{"compound": "SiCO glass without hydrogen (carbon content 9 at.%, represented by Si42C10O64)", "system": "one Ne atom", "method": "rev-vdW-DF2 on r2SCAN+rVV10 geometries", "remark": "not checked against measurements; the glass is a bond-switching model; in some cells the top is approximate, as no saddle converged", "activation energy for permeation, from the gas phase to the top of the easiest path through the glass (median of 5 cells) [eV]": 0.30, "energy barrier for diffusion along the easiest path through the glass (highest point minus lowest-energy site, median of 5 supercells) [eV]": 0.41}
{"compound": "3-layer stack of WSi2N4 in AbBcBbA BcCaCcB CbBaBbC stacking", "system": "stacking notation starts at the bottom, capitals mark anions", "method": "rev-vdW-DF2", "remark": "not checked against measurements", "valence-band maximum (VBM) vs. vacuum above the slab [eV]": -5.204, "conduction band edge Ec relative to the vacuum level on the upper side [eV]": -3.277}
{"compound": "unpassivated silicon (100) in the p(2×2) tilted-dimer structure", "system": "C atom (in C2H5; bonded to 3 H and C) of reacted AlEt3 (split into C4H10Al (on Si) and C2H5 (on Si)), surface concentration Γ = 0.85 nm⁻²", "method": "PBEsol ΔSCF on r2SCAN+rVV10 geometries", "remark": "not checked against measurements; other products may be lower", "ΔBE(C 1s) vs. C bonded to 3 H and C in AlEt3(g) [eV]": -0.86}
{"compound": "Zr(NMe2)4 adsorbed on Ru(0001), with a full layer of H in fcc hollows", "system": "associative (non-dissociative) adsorption at 0.99 nm⁻²", "method": "rev-vdW-DF2", "remark": "partly dissociated, with a bond stretched by over 18%; a bond of the surface opens", "shortest adsorbate–surface N–H distance [Å]": 1.04}
{"compound": "SiBr3Cl(ads) → SiBr2Cl(ads) + Br(ads) on Si-terminated NbSi2(10-12)", "method": "harmonic transition-state theory on RPBE//rev-vdW-DF2", "remark": "the reactant is unbound in this method, so this means little", "log10 of the forward rate constant in s⁻¹ at 200 °C": 6.9, "log10 of the forward rate constant in s⁻¹ at 300 °C": 7.9, "log10 of the forward rate constant in s⁻¹ at 400 °C": 8.6}
{"compound": "gaseous MoO2Cl⁺", "system": "cation of: chlorodioxomolybdenum", "method": "ωB97M-V//ωB97X-D3(BJ)", "2S+1 (ground state)": 1}
{"compound": "WO2Cl2 + N2H4 → WO2(NH2NH)Cl + HCl (gas-phase protonolysis)", "method": "ωB97X-D3(BJ)", "activation entropy ΔS‡ at 298 K and 1 bar for the singlet pathway from isolated reactants [J/(mol K)]": -171.8, "ZPE(TS) − ΣZPE(isolated reactants) for the singlet path [kJ/mol]": -8.1}
{"compound": "NiSc", "space_group": "No. 221", "method": "RPBE", "remark": "not checked against measurements", "λep": 0.248, "transport e-ph coupling strength λtr": 0.289, "logarithmically averaged phonon energy ħω_log [meV]": 14.8}
{"compound": "amorphous indium zinc oxide with an atomic In:Zn ratio of 1:5", "system": "Zn atom (with a share of the trapped electrons; neighbours O at 1.92, 1.94 and 1.98 Å; nearest metal Zn at 2.69 Å; 2.18 Å from the defect) at an O vacancy (charge 0; the missing O was bonded to 3 In and 2 Zn; nearest metals In at 1.5 Å, Zn at 2.2 Å, Zn at 2.3 Å, In at 2.6 Å and In at 2.6 Å)", "method": "HSE06 ΔSCF on r2SCAN geometries", "remark": "not checked against measurements; a learned potential made the glass", "Zn 2p core-level shift (CLS) from the mean Zn binding energy in the pristine film [eV]": -0.32}
{"compound": "NiCl surface species on a NiSi2(111) slab with silicon termination", "method": "RPBE//rev-vdW-DF2", "remark": "the same calculation in rev-vdW-DF2 missed its lab check", "ΔEf (vs. Ni(s), HCl(g), H2(g)) [eV]": -1.15}
{"compound": "H2O2 on clean Rh(111)", "system": "associative (non-dissociative) adsorption at 1.01 nm⁻²", "method": "RPBE", "remark": "the same calculation in r2SCAN+rVV10 missed its lab check; at best metastable, as a reacted form is lower in r2SCAN+rVV10", "ΔE_ads (negative means binding) [eV]": -0.13}
{"compound": "surface reaction CH2CH(ads) + O(ads) → CH2C(ads) + OH(ads) on Mo(111)", "method": "optB88-vdW//rev-vdW-DF2", "remark": "the same calculation in rev-vdW-DF2 missed its lab check", "E_act vs. separately adsorbed reactants [eV]": 0.94}
{"compound": "Al3Sc", "space_group": "Pm-3m", "system": "Sc on Al's site", "method": "PBEsol + dilute-defect thermodynamics with r2SCAN vibrations", "remark": "not checked against measurements", "log10 of the equilibrium defect concentration per lattice site at 400 °C in the stoichiometric crystal": -11.1, "log10 ceq (per lattice site) at 400 °C, Al-rich by 0.2 at.%": -20.3, "log10 ceq (per lattice site) at 400 °C, Sc-rich by 0.2 at.%": -2.7}
{"compound": "a-In–Ga–Zn–O with cation ratio In:Ga:Zn = 1:3:6", "system": "O atom (bonded to 1 Ga and 3 Zn; 3.27 Å from the defect) at an O vacancy (charge +2; the missing O was bonded to 4 Zn; nearest metals Zn at 2.2 Å, Zn at 2.3 Å, Zn at 2.5 Å, Zn at 2.6 Å and Zn at 2.7 Å)", "method": "HSE06 on r2SCAN geometries", "remark": "such values missed their lab check; a learned potential made the glass", "¹⁷O C_Q [MHz]": 2.48}
{"compound": "gas-phase ion-pair formation e⁻ + ZnEt(NH2) → ZnEt⁺ + NH2⁻ + e⁻", "method": "CCSD(T)//ωB97X-D3(BJ)", "remark": "not checked against measurements", "thermochemical threshold at 0 K [eV]": 9.93}
{"compound": "gas-phase ion-pair formation e⁻ + Rh(MeCp) → Rh⁺ + MeCp⁻ + e⁻", "method": "PBE0-D3(BJ)//ωB97X-D3(BJ)", "remark": "not checked against measurements; an atom's spin-orbit lowering may be too small", "thermochemical threshold at 0 K [eV]": 8.95}
{"compound": "Hf atom adsorbed on Hf–Si-terminated C49-HfSi2(001)", "system": "bulk-truncated surface", "method": "DFT-PBEsol", "remark": "the same calculation in r2SCAN missed its lab check on pure metals' adatoms; its lowest form is Hf on Si's site plus Si adatom; a lower path may exist; uses lower magnetic states in which it wasn't relaxed; this ideal face wouldn't be stable in equilibrium", "migration barrier along [100] [eV]": 1.23, "diffusion activation energy parallel to [100], including the defect formation energy, for the stoichiometric crystal at 300 °C [eV]": 3.41, "migration barrier along [100] relative to the lowest metastable state on the path [eV]": 1.04, "saddle-point energy for hopping along [100], referenced to the unreconstructed defect [eV]": 1.18, "energy barrier to migration at right angles to [100] [eV]": 3.18, "sum of formation and migration energies for diffusion across [100], stoichiometric composition at 300 °C [eV]": 5.36}
{"compound": "a-In–Ga–Zn–O with cation ratio In:Ga:Zn = 2:3:1", "system": "Ga atom (neighbours O at 1.89, 1.89, 1.93, 2.00 and 2.11 Å; nearest metal Ga at 2.99 Å; 2.66 Å from the defect) at interstitial H (charge 0; as H on metal; nearest metals Zn at 1.8 Å, Ga at 2.6 Å, Ga at 2.7 Å, Ga at 2.9 Å and Zn at 3.1 Å)", "method": "DFT-r2SCAN", "remark": "a learned potential made the glass; this method's Ga and In couplings were 30 to 70% too small in two measured radicals; the isotropic part lacks core polarization; this form is never the stable one in HSE06", "isotropic hyperfine coupling a_iso of gallium-69 [MHz]": -27.4, "⁶⁹Ga principal hyperfine coupling (smallest in magnitude) [MHz]": -27.0, "principal ⁶⁹Ga HFCC (middle in magnitude) [MHz]": -27.4, "⁶⁹Ga HFC tensor principal value of greatest magnitude [MHz]": -27.9}
{"compound": "In + Au system (two neutral atoms in free space)", "system": "lowest state found, impact parameter b = 0, vs. Ecm", "method": "scalar-relativistic r2SCAN", "remark": "not checked against measurements", "minimum interatomic separation R_min in a collision at 1000 eV [Å]": 0.758, "minimum interatomic separation R_min in a collision at 3000 eV [Å]": 0.558}
{"compound": "O6Pb2TiZr", "space_group": "No. 160", "system": "Na_{Zr} center", "method": "DD-RSH-CAM", "remark": "this charge state isn't settled", "nearest-neighbour Na–O distance, charge state +2 [Å]": 2.19, "displacement of Na from the lattice site in charge state +2 [Å]": 0.16, "nearest-neighbour Na–O distance, charge state +1 [Å]": 2.21, "displacement of Na from the lattice site in charge state +1 [Å]": 0.10, "nearest-neighbour Na–O distance, charge state 0 [Å]": 2.11, "displacement of Na from the lattice site in charge state 0 [Å]": 0.25}
{"compound": "clean platinum (111) surface", "system": "HfCl4 adsorbed on a full inhibitor layer of (dimethylamino)trimethylsilane (bound by SiMe3(NMe2) → SiC5H14N* + ½ H2; 1.8 per nm²), less one molecule per cell,, 1.67 nm² of surface per supercell", "method": "optB88-vdW//r2SCAN+rVV10", "remark": "not checked against measurements", "molecular adsorption energy (negative if bound) [eV]": -2.21}
{"compound": "ring cleavage of surface-bound cyclo[C(CH3)(NCH3)N(CH3)Si] to give the open-chain species SiC(CH3)(NCH3)2* on Ir(111)", "method": "RPBE//rev-vdW-DF2", "remark": "only an estimate, as no saddle converged; further bonds break past the saddle; the top lies below the separated reactants or products", "transition-state energy relative to the adsorbed reactant [eV]": 1.44}
{"compound": "O vacancy with added N near the amorphous Al2O3/amorphous InGa3Zn2O8 interface", "system": "2.6 Å deep in a-InGa3Zn2O8, measured from interface 1", "method": "HISS", "remark": "one site in one model; shallow levels aren't counted; includes a wider rearrangement of the stack", "equilibrium charge state for EF = E_VBM of a-InGa3Zn2O8 [e]": 2, "equilibrium charge state at EF = EC in a-InGa3Zn2O8 [e]": -1}
{"compound": "gas-phase reaction MoCl4(NCMe)2 → MoCl4(NCMe) + MeCN", "system": "NCMe: acetonitrile", "method": "a collision-limit estimate on PBE0-D3(BJ)", "remark": "not checked against measurements", "upper-limit estimate of log10(k∞ / s⁻¹) at T = 200 °C": 11.7, "upper-limit estimate of log10(k∞ / s⁻¹) at T = 300 °C": 12.8}